compound, system, method, isotropic ¹¹B hyperfine coupling a [MHz], axial ¹¹B hyperfine coupling b (A∥ = a + 2b) [MHz], quadrupole coupling eQVzz/h of ¹¹B [MHz], net spin on the atom (in its Voronoi cell) [electrons]
hexagonal BN, "point defect C_B, at the measured lattice, charge 0, spin 1/2, about C3v symmetry, nucleus: B with 3 N at 1.44 to 1.45 Å, 2.49 Å from the atom with the most spin, mean of 6 alike", DD-PBE0 on HSE06 geometries, 1.66, 1.70, 3.49, 0.032